C2H6 adsorbed on Rh(100) by rev-vdW-DF2 (remark: this method missed its lab check on binding energies) => Gibbs adsorption energy within the harmonic approximation at 200 °C and 10 Pa 0.65 eV, Gibbs adsorption energy within the harmonic approximation at 300 °C and 10 Pa 0.84 eV, Gibbs adsorption energy within the harmonic approximation at 400 °C and 10 Pa 1.03 eV
cyclo[C(CH2CH3)(SiI3)CHCHCHCH]* on NiSi(010), mixed Ni/Si termination, indexed with b < a < c by optB88-vdW//rev-vdW-DF2 (remark: the same calculation in rev-vdW-DF2 missed its lab check on binding energies) => Gibbs adsorption energy within the harmonic approximation at 200 °C and 10 Pa -0.52 eV, Gibbs adsorption energy within the harmonic approximation at 300 °C and 10 Pa -0.17 eV, Gibbs adsorption energy within the harmonic approximation at 400 °C and 10 Pa 0.17 eV
Al(CH3)Cl2 adsorbed on Al-terminated NiAl(100) by RPBE//rev-vdW-DF2 (remark: the same calculation in rev-vdW-DF2 missed its lab check on binding energies) => Gibbs adsorption energy within the harmonic approximation at 200 °C and 10 Pa -0.39 eV, Gibbs adsorption energy within the harmonic approximation at 300 °C and 10 Pa -0.13 eV, Gibbs adsorption energy within the harmonic approximation at 400 °C and 10 Pa 0.13 eV
AlHI2 adsorbed on Al/Cu-terminated θ-CuAl2(101) by rev-vdW-DF2 (remark: this method missed its lab check on binding energies) => Gibbs adsorption energy within the harmonic approximation at 200 °C and 10 Pa -0.46 eV, Gibbs adsorption energy within the harmonic approximation at 300 °C and 10 Pa -0.20 eV, Gibbs adsorption energy within the harmonic approximation at 400 °C and 10 Pa 0.06 eV
RuF3 adsorbed on Al/Ru-terminated RuAl(110) by rev-vdW-DF2 (remark: this method missed its lab check on binding energies) => Gibbs adsorption energy within the harmonic approximation at 200 °C and 10 Pa -3.85 eV, Gibbs adsorption energy within the harmonic approximation at 300 °C and 10 Pa -3.54 eV, Gibbs adsorption energy within the harmonic approximation at 400 °C and 10 Pa -3.24 eV
HF adsorbed on Al-terminated D023-ZrAl3(110) by r2SCAN+rVV10//rev-vdW-DF2 (remark: the same calculation in rev-vdW-DF2 missed its lab check on binding energies; some starts fell apart, so it may be short-lived) => Gibbs adsorption energy within the harmonic approximation at 200 °C and 10 Pa 0.66 eV, Gibbs adsorption energy within the harmonic approximation at 300 °C and 10 Pa 0.86 eV, Gibbs adsorption energy within the harmonic approximation at 400 °C and 10 Pa 1.05 eV
Al(CH3CH(CH2)CH3)2Cl adsorbed on Al/Cu-terminated η2-CuAl(001) (axes b < c < a) by optB88-vdW//rev-vdW-DF2 (remark: the same calculation in rev-vdW-DF2 missed its lab check on binding energies) => Gibbs adsorption energy within the harmonic approximation at 200 °C and 10 Pa -0.70 eV, Gibbs adsorption energy within the harmonic approximation at 300 °C and 10 Pa -0.40 eV, Gibbs adsorption energy within the harmonic approximation at 400 °C and 10 Pa -0.10 eV
Mo(CH2CHCH2)Cp(CO)2 adsorbed on Mo(111) by r2SCAN+rVV10//rev-vdW-DF2 (remark: the same calculation in rev-vdW-DF2 missed its lab check on binding energies; some starts fell apart, so it may be short-lived) => Gibbs adsorption energy within the harmonic approximation at 200 °C and 10 Pa -4.02 eV, Gibbs adsorption energy within the harmonic approximation at 300 °C and 10 Pa -3.68 eV, Gibbs adsorption energy within the harmonic approximation at 400 °C and 10 Pa -3.34 eV
C2H4 adsorbed on Hf/N-terminated HfN(100) by rev-vdW-DF2 (remark: this method missed its lab check on binding energies) => Gibbs adsorption energy within the harmonic approximation at 200 °C and 10 Pa 0.16 eV, Gibbs adsorption energy within the harmonic approximation at 300 °C and 10 Pa 0.40 eV, Gibbs adsorption energy within the harmonic approximation at 400 °C and 10 Pa 0.64 eV
adsorbed CH3F on Co/Si-terminated CoSi2(110) by optB88-vdW//rev-vdW-DF2 (remark: the same calculation in rev-vdW-DF2 missed its lab check on binding energies) => Gibbs adsorption energy within the harmonic approximation at 200 °C and 10 Pa 0.69 eV, Gibbs adsorption energy within the harmonic approximation at 300 °C and 10 Pa 0.89 eV, Gibbs adsorption energy within the harmonic approximation at 400 °C and 10 Pa 1.08 eV
EtCpH adsorbed on Al-terminated Ni2Al3(10-11), EtCpH: 1-ethylcyclopentadiene by RPBE//rev-vdW-DF2 (remark: the same calculation in rev-vdW-DF2 missed its lab check on binding energies) => Gibbs adsorption energy within the harmonic approximation at 200 °C and 10 Pa 0.69 eV, Gibbs adsorption energy within the harmonic approximation at 300 °C and 10 Pa 0.99 eV, Gibbs adsorption energy within the harmonic approximation at 400 °C and 10 Pa 1.29 eV